crystal	space group	system	theory	result
Mg₂Ge₂As₃P	C2	-	AMSET without the carriers' screening of phonons (r2SCAN's bands fitted to HSE06's, with spin-orbit coupling)	Seebeck coefficient with 10¹⁹ electrons per cm³ at 600 K by AMSET -356 μV/K; rate at which polar phonons scatter electrons in the pure crystal at 600 K 31.5 per ps; share of polar phonons in the pure crystal's scattering of electrons at 600 K 88 %; conductivity with 10¹⁹ electrons per cm³ at 600 K by AMSET 140 S/cm
CdAlSbTe	R3m	-	AMSET without the carriers' screening of phonons (r2SCAN's bands fitted to HSE06's, with spin-orbit coupling)	Seebeck coefficient with 10¹⁹ electrons per cm³ at 600 K by AMSET -322 μV/K; rate at which polar phonons scatter electrons in the pure crystal at 600 K 41.0 per ps
ZnGeAsP	I2₁2₁2₁	-	AMSET without the carriers' screening of phonons (r2SCAN's bands fitted to HSE06's, with spin-orbit coupling)	Seebeck coefficient with 10¹⁹ electrons per cm³ at 600 K by AMSET -372 μV/K; rate at which polar phonons scatter electrons in the pure crystal at 600 K 17.2 per ps
Ag₂MgGeTe₄	I-4	temperature: 600, carriers: electrons, doping: 19	AMSET, without screening, in r2SCAN with spin-orbit coupling	Seebeck coefficient with 10¹⁹ electrons per cm³ at 600 K by AMSET -316 μV/K
Bi₃SbTe₆	R-3m	-	AMSET without the carriers' screening of phonons (r2SCAN's bands fitted to HSE06's, with spin-orbit coupling)	Seebeck coefficient with 10¹⁹ electrons per cm³ at 600 K by AMSET -105 μV/K; rate at which polar phonons scatter electrons in the pure crystal at 600 K 57.7 per ps; share of polar phonons in the pure crystal's scattering of electrons at 600 K 90 %; conductivity with 10¹⁹ electrons per cm³ at 600 K by AMSET 387 S/cm
Cu₂MgSnTe₄	I-42m	-	AMSET without the carriers' screening of phonons (r2SCAN's bands fitted to HSE06's, with spin-orbit coupling)	Seebeck coefficient with 10¹⁹ electrons per cm³ at 600 K by AMSET -300 μV/K; rate at which polar phonons scatter electrons in the pure crystal at 600 K 27.1 per ps; share of polar phonons in the pure crystal's scattering of electrons at 600 K 83 %; conductivity with 10¹⁹ electrons per cm³ at 600 K by AMSET 175 S/cm
La₃SbN₂	P2₁/m	temperature: 600, bands: hse06, carriers: electrons, doping: 19	AMSET without the carriers' screening of phonons (r2SCAN's bands fitted to HSE06's, with spin-orbit coupling)	Seebeck coefficient with 10¹⁹ electrons per cm³ at 600 K by AMSET -410 μV/K; peak power factor with electrons at 600 K by AMSET 9.4 μW/(cm K²); peak power factor with electrons at 600 K by AMSET along the best axis 21.6 μW/(cm K²); ratio of the best axis's peak power factor with electrons at 600 K by AMSET to the worst axis's at that doping 6.5; peak figure of merit with electrons at 600 K for an assumed lattice 0.38
HgBeTe₂	I-42d	temperature: 600, carriers: electrons, doping: 19	AMSET, without screening, in r2SCAN with spin-orbit coupling	Seebeck coefficient with 10¹⁹ electrons per cm³ at 600 K by AMSET -409 μV/K